DFT results

## antifluorite dimagnesium germanide, P = 1.5 GPa
DFT (r2SCAN) results
mean electron mass: 0.24 electron masses
measured: Mg2Ge (Fm-3m) at ambient pressure: electron mass = 0.18 m_e (density-of-states)

## CdHg2Zn2S5 (cadmium mercury zinc sulfide) (Imm2), -1.5% (010) biaxial strain
DFT (r2SCAN) results
mean electron mass: 0.12 electron masses